Simulation summary

compound	case	method	remark	areal density of contacts from the film's Hf to the electrode's V [per nm²]	shortest length of contacts from the film's Hf to the electrode's V [Å]	mean length of contacts from the film's Hf to the electrode's V [Å]
a shorted capacitor of polar (Pca21) Hf0.5Zr0.5O2 (001) between V(110) electrodes	8 cation planes thick, ordered alloy, bcc V strained to fit the film, abrupt single-domain model, polarization counted from cubic fluorite, at the interface that the polarization points away from	r2SCAN+rVV10	not checked against measurements	15.1	2.77	3.41